We ran r²SCAN+rVV10//rev-vdW-DF2 on the reaction AlH(CH3)2F* → Al(CH3)2F* + H* on Al-terminated Al3Ti(110) (remark: the same calculation in rev-vdW-DF2 missed its lab check; the top lies below the separated reactants or products) and found that its activation barrier from the adsorbed reactant is -0.04 eV.